{"formula": "reduced-density amorphous InGaZnO4 (ρ = 5.24 g cm⁻³)", "case": "O atom (bonded to 1 In, 1 Ga and 1 Zn; 2.90 Å from the defect) at interstitial H (charge +1; as a hydroxyl; nearest metals Zn at 2.6 Å, In at 2.6 Å, In at 2.7 Å, Zn at 2.9 Å and Zn at 3.1 Å)", "xc": "LAK on r²SCAN geometries", "remark": "such values missed their lab check; a learned potential made the glass", "nuclear quadrupole coupling constant C_Q of ¹⁷O [MHz]": 4.69}